Compound	Space group	System	Functional	Remark	Result
Cd<sub>4</sub>ZnS<sub>2</sub>Se<sub>3</sub>	R3m, #160	-2% biaxial strain in the (0001) plane	Stillinger-Weber (force field)	-	ΔE vs. the undeformed cell 8.595 meV atom⁻¹; average in-plane normal stress (+ tensile, − compressive) -2.748 GPa
15R-silicon carbide	R3m, #160	+1.6% uniaxial strain along [11-20], other dimensions held	Tersoff (force field)	-	ΔE vs. the undeformed cell 3.940 meV atom⁻¹; uniaxial stress (tension positive) 7.559 GPa
In<sub>2</sub>Ba<sub>3</sub>O<sub>6</sub>	I4/mmm, #139	+1.5% shear strain between [110] and [001]	r2SCAN	-	ΔE vs. the undeformed cell 0.500 meV atom⁻¹; shear component of the stress tensor 0.614 GPa
ScAgSe2	R3m	+1.5% uniaxial strain along [0001]	MS-B86bl	-	ΔE vs. the undeformed cell 1.400 meV atom⁻¹; uniaxial stress (tension positive) 1.319 GPa
ZrAuAl	F-43m	-1% biaxial strain in the (001) plane	EAM (force field)	-	ΔE vs. the undeformed cell 0.006 meV atom⁻¹; average in-plane normal stress (+ tensile, − compressive) 0.002 GPa
AlTiRu	I4mm, #107	+6.75% shear strain between [110] and [001]	SevenNet-l3i5 (machine-learned potential)	-	ΔE vs. the undeformed cell 8.939 meV atom⁻¹; shear component of the stress tensor 3.208 GPa
In4SeS3	Cm	+0.5% biaxial strain in the (100) plane	r2SCAN+D3(BJ)	-	ΔE vs. the undeformed cell 0.393 meV atom⁻¹; average in-plane normal stress (+ tensile, − compressive) 0.457 GPa
θ-Al2O3	C2/m	-1.5% uniaxial strain along [010], other dimensions held	SevenNet-0 (machine-learned potential)	-	ΔE vs. the undeformed cell 2.457 meV atom⁻¹; uniaxial stress (tension positive) -5.505 GPa
half-Heusler RuZrTe	-	+2.4% uniaxial strain along [111], other dimensions held	PBEsol	-	ΔE vs. the undeformed cell 8.380 meV atom⁻¹; uniaxial stress (tension positive) 5.372 GPa
Al<sub>2</sub>GaInN<sub>4</sub>	Amm2, #38	-1.5% biaxial strain in the (001) plane	PBEsol	-	ΔE vs. the undeformed cell 4.110 meV atom⁻¹; average in-plane normal stress (+ tensile, − compressive) -3.577 GPa
Al<sub>2</sub>GaP<sub>3</sub>	P3m1, #156	-0.8% uniaxial strain along [0001]	PET-OMAD-S+D3(BJ) (machine-learned potential)	-	ΔE vs. the undeformed cell 0.545 meV atom⁻¹; uniaxial stress (tension positive) -1.113 GPa
MoTa<sub>7</sub>	Cmmm, #65	-0.8% biaxial strain in the (010) plane	PET-OMat-S (machine-learned potential)	-	ΔE vs. the undeformed cell 1.407 meV atom⁻¹; average in-plane normal stress (+ tensile, − compressive) -1.553 GPa
h-BN	P63/mmc	+2.4% biaxial strain in the (0001) plane, other dimensions held	r2SCAN+rVV10	-	ΔE vs. the undeformed cell 33.16 meV atom⁻¹; average in-plane normal stress (+ tensile, − compressive) 24.32 GPa
eta-Sn<sub>4</sub>Au	Ccce, #68	+1.6% uniaxial strain along [100], other dimensions held	PBEsol	doubtful	ΔE vs. the undeformed cell 1.813 meV atom⁻¹
Zr2Co2Ag	Immm	+1.5% biaxial strain in the (001) plane	EAM (force field)	doubtful: it relaxed to a cell whose proportions differ from the given one's by over 8%	ΔE vs. the undeformed cell 3.371 meV atom⁻¹; average in-plane normal stress (+ tensile, − compressive) 2.076 GPa
Cs3AgTe	P63/m	-1.5% uniaxial strain along [0001], other dimensions held	HSE06	-	ΔE vs. the undeformed cell 0.944 meV atom⁻¹; uniaxial stress (tension positive) -0.409 GPa
PdTeO3	P21/m	+1% biaxial strain in the (001) plane, other dimensions held	rVV10	-	ΔE vs. the undeformed cell 0.869 meV atom⁻¹; average in-plane normal stress (+ tensile, − compressive) 0.857 GPa
SnAu<sub>2</sub>Ba<sub>2</sub>	Immm, #71	+3% biaxial strain in the (100) plane	r2SCAN+SOC	doubtful	ΔE vs. the undeformed cell 10.39 meV atom⁻¹
RhPt2Sn	P4/mmm	+2.4% uniaxial strain along [110]	PET-OMat-S (machine-learned potential)	-	ΔE vs. the undeformed cell 6.212 meV atom⁻¹; uniaxial stress (tension positive) 4.724 GPa
hcp aluminum	P6<sub>3</sub>/mmc, #194	-1.6% uniaxial strain along [0001]	HSE06	doubtful	ΔE vs. the undeformed cell 1.765 meV atom⁻¹
NbSrNO<sub>2</sub>	P4mm, #99	+4.5% shear strain between [100] and [001]	r2SCAN	-	ΔE vs. the undeformed cell 6.206 meV atom⁻¹; shear component of the stress tensor 3.146 GPa
AlSc<sub>2</sub>N<sub>3</sub>	Immm, #71	-1% uniaxial strain along [001]	r2SCAN	-	ΔE vs. the undeformed cell 1.553 meV atom⁻¹; uniaxial stress (tension positive) -4.503 GPa
Ga<sub>3</sub>RuCaLi	R3m, #160	-1.5% biaxial strain in the (0001) plane	PBEsol	doubtful: two programs disagree under PBEsol	ΔE vs. the undeformed cell 3.629 meV atom⁻¹
tetragonal germanium dioxide	-	+1% biaxial strain in the (110) plane	PBEsol	-	ΔE vs. the undeformed cell 3.606 meV atom⁻¹; average in-plane normal stress (+ tensile, − compressive) 6.134 GPa